First-principles data

CdPtTh in P-62m, hexagonal was studied in r2SCAN, where its volumetric mass density equals 12.98 g/cm³, its formation energy ΔEcp relative to the most competing phases equals 8 meV/atom, its cohesive energy of the solid equals 5.14 eV per atom and its DOS at the Fermi level equals 0.68 per eV per atom. Within r2SCAN, H6MgSr2 in P-3m1, trigonal is found to have a calculated Kane energy EP of the lowest direct interband transition of 0.00 eV and a calculated offset of the absorption edge above Eg of 0.60 eV.